Compound & Space group & Case & Functional & Result \\
\hline
TaNb$_{2}$VC$_{3}$ & R3m, no. 160 & neutral Ta vacancy, 28 atoms per supercell & DFT-PBE & mean radial shift ⟨Δr⟩ of the defect's first neighbours (negative if inward) 0.049 Å; maximum atomic displacement in the host lattice 0.098 Å \\
PtInGa & F$\bar{4}$3m, no. 216 & Zn at the In position, on 1 of 8 sublattice sites & DFT-PBEsol & N(E) within ~0.4 eV of E$_{F}$ 0.423 states/eV per atom \\
TaWS$_{4}$ & Cm, no. 8 & 2D form, 2-layer & DFT (LDA) & calculated band-gap energy 0.00 eV \\
GaBP$_{2}$ & P$\bar{4}$m2, no. 115 & Fe at the Ga position, on 1 of 8 sublattice sites & MACE-MPA-0 (machine-learned potential) & substitution energy 0.11 eV \\